First-principles data

NbPtAu (Cmcm), (010) surface, 14.9 Å film; GGA-PBEsol; mean density of states in a window of roughly ±0.2 eV centred on EF 0.661 states/eV per atom
GaAl3As2Sb2 (P-4m2), neutral Sb vacancy, 32-atom cell; r²SCAN; mean outward relaxation of the nearest neighbours around the defect -0.239 angstrom; greatest distance moved by any host atom 0.439 angstrom
β-OsP₄; GLLB-SC; computed bandgap energy 2.06 eV; vs measured: band gap = 0.6 eV (h, triclinic, powder, 450 to 500 K, thermal gap, twice the resistivity activation energy, resistivity vs temperature)
Fe₂O₉Pb₃Ta (P3̄m1, #164); PBEsol+DMFT; largest long-lived d-shell local moment in the paramagnetic state 4.245 μB; maximum equal-time d-shell moment 4.340 μB
Ti2CoCu (Fm-3m), (110) surface, 6.3 Å film; PET-OMat-S (machine-learned potential); surface energy σ 1.57 J/m2
BaZnGa (P63/mmc), (11-20) surface, 6.5 Å film; rev-vdW-DF2 (remark: doubtful); mean density of states in a window of roughly ±0.2 eV centred on EF 0.719 states/eV per atom
C₂ScTa (Pmmn, #59); GGA-PBEsol; mean density of states in a window of roughly ±0.4 eV centred on EF 0.158 states/eV per atom
MnNa₂O₇P₂ (P1̄, #2); LDA; computed largest Eg near the Fermi energy 2.437 eV; computed energy gap between occupied and unoccupied states 2.437 eV